With r2SCAN, we obtain for Co at the symmetric (11-21)[1-100] tilt GB in Ru (hcp) (dopant on Ru site, 2.39 dopant atoms/nm²) (remark: the functionals differ on the solute's moment) a Co dopant magnetic moment of 1.82 μ_B.